Computed values

dissociation of adsorbed SiFI2 into adsorbed SiI2 and F on Ni/Si-terminated NiSi(010) (b < a < c setting)
functional: rev-vdW-DF2
remark: further bonds break past the saddle
F-Si bond length in the transition state (breaking bond): 2.39 Å
magnitude of the TS imaginary frequency with the slab atoms held fixed: 115 cm⁻¹
net adsorbate charge at the transition state from Bader analysis: -0.88 e
ΔZPE‡ (forward): -0.03 eV